Simulation summary

[MACE-MPA-0 (machine-learned potential)] Co1 Fe2 Ir1 Sc4 (R-3m): Hill shear modulus = 51.62 GPa, Young's modulus E in the Hill approximation = 136.3 GPa, C11 = 192.8 GPa, C12 = 91.19 GPa, C13 = 95.41 GPa, C33 = 185.4 GPa
[MACE-MPA-0 (machine-learned potential)] In4AlN4As (R3m): Hill shear modulus = 26.56 GPa, Young's modulus E in the Hill approximation = 72.96 GPa, C11 = 126.4 GPa, C12 = 59.06 GPa, C13 = 86.55 GPa, C33 = 179.9 GPa
[SevenNet-l3i5 (machine-learned potential)] Co1 Cu3 Pt2 (Pmmm): Hill shear modulus = 66.73 GPa, Young's modulus E in the Hill approximation = 179.2 GPa, Poisson's ratio (Hill) = 0.343, longitudinal wave velocity of the polycrystalline aggregate = 4.530 km s⁻¹, shear sound speed (polycrystalline) = 2.215 km s⁻¹, Debye temperature from elastic wave velocities = 314.9 K
[SevenNet-0 (machine-learned potential)] As2 Ge2 Mg2 P1 Sb1 (P1): Hill shear modulus = 13.14 GPa, Young's modulus E in the Hill approximation = 35.97 GPa, Poisson's ratio (Hill) = 0.369, longitudinal wave velocity of the polycrystalline aggregate = 3.997 km s⁻¹, shear sound speed (polycrystalline) = 1.823 km s⁻¹, Debye temperature from elastic wave velocities = 206.3 K
[PET-MAD-S 1.6 (machine-learned potential)] BaZnCd6 (P4/mmm): Hill shear modulus = 11.37 GPa, Young's modulus E in the Hill approximation = 31.21 GPa, C11 = 57.39 GPa, C12 = 23.58 GPa, C13 = 36.17 GPa, C33 = 69.76 GPa
[PBEsol] Al1 Mn1 Nb1 (P63/mmc): Hill shear modulus = 62.97 GPa, Young's modulus E in the Hill approximation = 165.8 GPa, C11 = 257.1 GPa, C12 = 122.4 GPa, C13 = 78.69 GPa, C33 = 282.7 GPa
[SevenNet-l3i5 (machine-learned potential)] Ag1 Co3 Ir1 (R3m): Hill shear modulus = 72.64 GPa, Young's modulus E in the Hill approximation = 193.1 GPa, C11 = 331.7 GPa, C12 = 158.1 GPa, C13 = 94.31 GPa, C33 = 339.6 GPa
[PET-OMat-S (machine-learned potential)] Hf1 Ir3 Ta2 Zn6 (Cmm2): Hill shear modulus = 52.98 GPa, Young's modulus E in the Hill approximation = 140.4 GPa, Poisson's ratio (Hill) = 0.325, longitudinal wave velocity of the polycrystalline aggregate = 3.916 km s⁻¹, shear sound speed (polycrystalline) = 1.995 km s⁻¹, Debye temperature from elastic wave velocities = 265.9 K
[PET-MAD-S 1.6 (machine-learned potential)] As1 In1 Na1 (C2/m): Hill shear modulus = 13.54 GPa, Young's modulus E in the Hill approximation = 35.78 GPa, Poisson's ratio (Hill) = 0.321, longitudinal wave velocity of the polycrystalline aggregate = 3.304 km s⁻¹, shear sound speed (polycrystalline) = 1.695 km s⁻¹, Debye temperature from elastic wave velocities = 193.3 K
[MACE-MPA-0 (machine-learned potential)] ScZn5 (P6/mmm): Hill shear modulus = 52.60 GPa, Young's modulus E in the Hill approximation = 129.4 GPa, C11 = 134.7 GPa, C12 = 41.78 GPa, C13 = 48.08 GPa, C33 = 180.1 GPa
[SevenNet-l3i5 (machine-learned potential)] Ba2CdH6 (I4/mmm): Hill shear modulus = 22.14 GPa, Young's modulus E in the Hill approximation = 55.42 GPa, C11 = 76.51 GPa, C12 = 16.06 GPa, C13 = 25.31 GPa, C33 = 51.29 GPa
[SevenNet-l3i5 (machine-learned potential)] Ge1 Ni1 Tm1 (P63/mmc): Hill shear modulus = 35.18 GPa, Young's modulus E in the Hill approximation = 93.91 GPa, Poisson's ratio (Hill) = 0.335, longitudinal wave velocity of the polycrystalline aggregate = 3.891 km s⁻¹, shear sound speed (polycrystalline) = 1.940 km s⁻¹, Debye temperature from elastic wave velocities = 248.3 K
[SevenNet-l3i5 (machine-learned potential)] Co5PdCu2 (R3m): Hill shear modulus = 63.08 GPa, Young's modulus E in the Hill approximation = 170.5 GPa, C11 = 319.1 GPa, C12 = 161.5 GPa, C13 = 113.4 GPa, C33 = 315.3 GPa
[PET-OMat-S (machine-learned potential)] Al8 Ni1 Ta2 Ti1 (Fmmm), 100% unlike-species pairs, Fmmm ordering: Hill shear modulus = 64.22 GPa, Young's modulus E in the Hill approximation = 163.8 GPa, frequency of the highest optical mode at Γ in the computed cell = 398.8 cm^-1, energy relative to the ordered Pmm2 structure = 22.65 meV atom⁻¹, Poisson's ratio (Hill) = 0.275, longitudinal wave velocity of the polycrystalline aggregate = 5.830 km s⁻¹
[PBEsol] Na1 S1 (Cmce): Hill shear modulus = 8.93 GPa, Young's modulus E in the Hill approximation = 23.36 GPa, Poisson's ratio (Hill) = 0.308, longitudinal wave velocity of the polycrystalline aggregate = 3.929 km s⁻¹, shear sound speed (polycrystalline) = 2.070 km s⁻¹
[r2SCAN] F3 Lu1 (P63/m), cell parameters taken from NpF3: Hill shear modulus = 11.74 GPa, Young's modulus E in the Hill approximation = 31.08 GPa, C11 = 62.43 GPa, C12 = 12.87 GPa, C13 = 22.72 GPa